B2 FeCo(110) slab / PET-MAD, on structures that it relaxed and DFT didn't (remark: on (110), next to Co and Fe) / dissociation barrier of adsorbed N2 (MLIP, on MLIP-relaxed structures): 0.60 eV / E_ads(dissociated N2, adjacent fragments, MLIP//MLIP): -2.37 eV
rhombohedral Co4 Ga1 Ge1 Mn2(11-20) slab in R-3m / PET-MAD, on structures that it relaxed and DFT didn't (remark: on (11−20), next to Co and Mn) / dissociation barrier of adsorbed N2 (MLIP, on MLIP-relaxed structures): 0.61 eV / transition-state energy E_TS for dissociative adsorption of N2 (ML force field for both relaxation and energies): -0.69 eV
Sc6CN2 in C2/m, (20-1) surface / PET-MAD, on structures that it relaxed and DFT didn't (remark: on (20−1), next to Sc) / dissociation barrier of adsorbed N2 (MLIP, on MLIP-relaxed structures): 1.26 eV / E_ads(dissociated N2, adjacent fragments, MLIP//MLIP): -3.20 eV